First-principles data

| crystal | symmetry | case | theory | result |
|---|---|---|---|---|
| Cd5SSe4 | Cm | substitutional Al impurity at the Cd site (site 1 of 5), site fraction 1/15 | DFT-r2SCAN | lattice constant a 14.23 Å; unit-cell parameter b 4.297 Å; lattice parameter c 10.55 Å; average distance from the impurity site to the 4 nearest atoms 2.392 Å; ΔV/V (per-atom volumes) -0.415 % |
| NaBa3TaO6 | R-3c | substitutional Sb impurity at the Ta site, site fraction 1/4 | DFT-r2SCAN | lattice constant a 10.29 Å; lattice parameter c 11.94 Å; average distance from the impurity site to the 6 nearest atoms 2.023 Å; ΔV/V (per-atom volumes) 0.011 % |
| ScInGaN3 | P-3m1 | substitutional O impurity at the N site (next to 3 Ga and 3 In), site fraction 1/24 | DFT-r2SCAN | lattice constant a 3.172 Å; lattice parameter c 15.39 Å; average distance from the impurity site to the 6 nearest atoms 2.298 Å; ΔV/V (per-atom volumes) 0.426 % |
| Hf3Co2Au3 | P-62m | substitutional Pt impurity at the Au site, site fraction 1/9 | DFT-r2SCAN | lattice constant a 6.959 Å; lattice parameter c 3.183 Å; average distance from the impurity site to the 12 nearest atoms 2.911 Å; ΔV/V (per-atom volumes) -0.636 % |
| RuNiCu2Al4 | Amm2 | substitutional Cd impurity at the Al site (site 1 of 2), site fraction 1/16 | DFT-r2SCAN | lattice constant a 3.036 Å; unit-cell parameter b 5.776 Å; lattice parameter c 11.75 Å; average distance from the impurity site to the 14 nearest atoms 2.784 Å; ΔV/V (per-atom volumes) 1.577 % |
| Ca2TiNi3As4 | C222 | substitutional Si impurity at the As site (site 3 of 3), site fraction 1/12 | DFT-PBEsol | lattice constant a 5.774 Å; unit-cell parameter b 5.784 Å; lattice parameter c 9.972 Å; average distance from the impurity site to the 5 nearest atoms 2.436 Å; ΔV/V (per-atom volumes) -0.230 % |
| aluminium diboride | P6/mmm | substitutional Mn impurity at the Al site, site fraction 1/24 | DFT-r2SCAN | lattice constant a 2.991 Å; lattice parameter c 3.266 Å; average distance from the impurity site to the 12 nearest atoms 2.393 Å; ΔV/V (per-atom volumes) -0.203 % |
| Ga2Te5 | I4/m | Pb substituting for Te (4-fold site), 1 in 20 | DFT-r2SCAN | lattice constant a 8.191 Å; lattice parameter c 6.887 Å; average distance from the impurity site to the 4 nearest atoms 3.237 Å; ΔV/V (per-atom volumes) 0.524 % |
| TaPt2Si3 | Pmc21 | - | DFT-r2SCAN | lattice constant a 3.559 Å; unit-cell parameter b 9.333 Å; lattice parameter c 5.508 Å; density ρ 11.89 g/cc; average nearest-neighbour interatomic distance 2.455 Å; shortest interatomic contact 2.416 Å |
| InGa4As2Sb3 | I-4m2 | substitutional Sn impurity at the Sb site (next to 4 Ga), site fraction 1/15 | DFT-r2SCAN | lattice constant a 4.255 Å; lattice parameter c 30.36 Å; average distance from the impurity site to the 4 nearest atoms 2.589 Å; ΔV/V (per-atom volumes) 0.021 % |
| Hf2Sn2S5Se3 | Pm | substitutional As impurity at the S site (site 2 of 5), site fraction 1/10 | r²SCAN+D3(BJ) | lattice constant a 6.408 Å; unit-cell parameter b 3.704 Å; lattice parameter c 12.09 Å; average distance from the impurity site to the 3 nearest atoms 2.661 Å; ΔV/V (per-atom volumes) -0.813 % |
| Ti2Sn3S6Se4 | C2/m | - | rVV10 | lattice constant a 13.66 Å; unit-cell parameter b 3.669 Å; lattice parameter c 14.32 Å; density ρ 4.454 g/cc; average nearest-neighbour interatomic distance 2.539 Å; interaxial angle β in the conventional cell 93.94 degrees |
| NiAs-type IrSb | - | substitutional Cu impurity at the Ir site, site fraction 1/24 | DFT-r2SCAN | lattice constant a 4.038 Å; lattice parameter c 5.540 Å; average distance from the impurity site to the 8 nearest atoms 2.737 Å; ΔV/V (per-atom volumes) 0.073 % |
| ZnSn2 | Fm-3m | substitutional Li impurity at the Zn site, site fraction 1/8 | DFT-r2SCAN | lattice constant a 6.670 Å; average distance from the impurity site to the 8 nearest atoms 2.863 Å; ΔV/V (per-atom volumes) -0.730 % |
| Ge4Si | I41/amd | - | DFT-HSE06 | lattice constant a 3.985 Å; lattice parameter c 28.09 Å; density ρ 4.744 g/cc; average nearest-neighbour interatomic distance 2.430 Å; smallest separation between two non-hydrogen atoms 2.416 Å |
| In7P3As4 | R3 | substitutional O impurity at the P site, site fraction 1/6 | DFT-r2SCAN | lattice constant a 11.17 Å; lattice parameter c 10.34 Å; average distance from the impurity site to the 4 nearest atoms 2.297 Å; ΔV/V (per-atom volumes) -2.445 % |